Crystal  Case  Functional  Remark  Result
bare GaN(10-10)  I atom (bonded to Si, and to Ga of the surface; one of 2 alike) of intact adsorbed SiH2I2, coverage 1.01 per nm²  HSE06 ΔSCF on r2SCAN+rVV10 geometries  its lab check passed, but had no case like this; at best metastable, as a reacted form is lower  I 3d5/2 binding energy (referenced to the vacuum level of the adsorbate-free surface, calibrated to one measured line) 626.44 eV
(111) surface of TiN with a full NH overlayer where the next nitrogen layer would lie  I atom (bonded to Hf; accepting an H bond from N; one of 4 alike) of intact adsorbed HfI4, adsorbate coverage of 1.08 per nm²  r2SCAN ΔSCF on r2SCAN+rVV10 geometries  its lab check passed, but had no case like this; an idealized termination  I 3d5/2 core-level binding energy relative to E_F (calibrated against one experimental peak) 618.60 eV
Si0.5Ge0.5(100), with OH on each dimer's Si and H on its Ge, on alternate sides of the row  I atom (in H2ISi; bonded to Si; accepting an H bond from O) of reacted SiH2I2 (split into H2ISi (on Ge) and I (on Si)), coverage 0.82 per nm²  r2SCAN ΔSCF on r2SCAN+rVV10 geometries  its lab check passed, but had no case like this; one random arrangement of the alloy; other products may be lower  I 3d5/2 binding energy (referenced to the vacuum level of the adsorbate-free surface, calibrated to one measured line) 624.73 eV
p(2×2) asymmetric-dimer reconstruction of clean Si(100)  I atom (bonded to Ti, and to Si of the surface; one of 3 alike) of intact adsorbed TiI4, adsorbate coverage of 0.85 per nm²  r2SCAN ΔSCF on r2SCAN+rVV10 geometries  its lab check passed, but had no case like this; at best metastable, as a reacted form is lower; less sure, as electrons probably drifted into a level that the hole pulls down  I 3d5/2 binding energy (referenced to the vacuum level of the adsorbate-free surface, calibrated to one measured line) 625.15 eV
bare cubic TaN(100), distorted  I atom (bonded to Hf, and to Ta of the surface; one of 4 alike) of intact adsorbed HfI4, coverage 0.65 per nm²  r2SCAN ΔSCF on r2SCAN+rVV10 geometries  its lab check passed, but had no case like this; the thin slab distorts; the surface is metastable, as it has a lower form; the slab is probably too thin, so it may be 0.4 eV off  I 3d5/2 core-level binding energy relative to E_F (calibrated against one experimental peak) 620.45 eV
bare Cu(111)  I atom (bonded to 3 Cu of the surface; one of 2 alike) of reacted BI3 (split into BI (on Cu) and 2 × I (on Cu)), coverage 1.14 per nm²  RPBE ΔSCF on r2SCAN+rVV10 geometries  its lab check passed, but had no case like this; other products may be lower  I 3d5/2 core-level binding energy relative to E_F (calibrated against one experimental peak) 619.41 eV
hydroxylated m-ZrO2(-111) slab with 4.5 bridge-bonded OH per nm² of surface  I atom (bonded to Hf; one of 2 alike) of intact adsorbed HfI4, adsorbate coverage of 0.75 per nm²  r2SCAN ΔSCF on r2SCAN+rVV10 geometries  its lab check passed, but had no case like this; a bond of the surface opens  I 3d5/2 binding energy (referenced to the vacuum level of the adsorbate-free surface, calibrated to one measured line) 623.34 eV
adsorbate-free W(110)  I atom (bonded to C, and to 2 W of the surface) of intact adsorbed EtI, adsorbate coverage of 0.88 per nm²  r2SCAN ΔSCF on r2SCAN+rVV10 geometries  its lab check passed, but had no case like this; at best metastable, as a reacted form is lower  I 3d5/2 core-level binding energy relative to E_F (calibrated against one experimental peak) 620.80 eV
bare NiSi(010), in the setting Pnma, whose b is the shortest axis  I atom (bonded to Hf, and to Si of the surface) of intact adsorbed HfI4, coverage 0.89 per nm²  r2SCAN ΔSCF on r2SCAN+rVV10 geometries  its lab check passed, but had no case like this; the thin slab distorts; the surface is metastable, as it has a lower form; partly dissociated, with a bond stretched by over 18%; at best metastable, as a reacted form is lower  I 3d5/2 core-level binding energy relative to E_F (calibrated against one experimental peak) 619.46 eV